bixbyite In2O3 (Ia-3), interstitial O, charge +1, spin 1/2, about C1 symmetry, nucleus: In with 6 O at 2.08 to 2.26 Å, 2.18 Å from the atom with the most spin
functional: PBEsol on HSE06 geometries
remark: the isotropic part lacks core polarization
indium-115 isotropic HFC constant: -43.9 MHz
axial hyperfine parameter b for indium-115 (with A∥ = a + 2b): -1.14 MHz

ZnGaInO₄ (P2/m), Ga vacancy, Ga and Zn ordered in rows, charge 0, spin 1/2, about C1 symmetry, nucleus: In with 6 O at 2.13 to 2.22 Å, 4.74 Å from the atom with the most spin
functional: DD-PBE0 on HSE06 geometries
remark: the state is in doubt; the isotropic part lacks core polarization
indium-115 isotropic HFC constant: -6.95 MHz
axial hyperfine parameter b for indium-115 (with A∥ = a + 2b): -0.21 MHz

c-Si, Fe at an interstitial site next to a substitutional In dopant, charge 0, spin 3/2, about C2v symmetry, nucleus: In with 4 Si at 2.51 to 2.62 Å and 1 Fe at 2.74 Å, part of the defect, 2.74 Å from the atom with the most spin
functional: r²SCAN on HSE06 geometries
remark: the isotropic part lacks core polarization; in a test radical the isotropic part was over 25% off the all-electron value
indium-115 isotropic HFC constant: -11.4 MHz
axial hyperfine parameter b for indium-115 (with A∥ = a + 2b): 18.8 MHz

zinc-blende InP (F4̄3m), In self-interstitial, charge +2, spin 1/2, about Td symmetry, nucleus: In with 4 P at 2.54 to 2.64 Å, 5.26 Å from the atom with the most spin, mean of 4 alike
functional: PBEsol on HSE06 geometries
remark: the isotropic part lacks core polarization
indium-115 isotropic HFC constant: 359 MHz
axial hyperfine parameter b for indium-115 (with A∥ = a + 2b): 25.2 MHz